Simulation summary

According to PBEsol on r²SCAN geometries, Ir substituting for W in amorphous W$_{2}$N (mean of the per-site values) (remark: not checked against measurements; a learned potential made the glass; some hops differ from the host atom's; some hops end in hardly any well; sites were chosen for an easy hop of the host's atom) has a ΔQ relative to W self-diffusion (ΔE$_{m}$ − E$_{b}$, vacancy mechanism, E$_{b}$ > 0 for attraction) of -0.01 eV.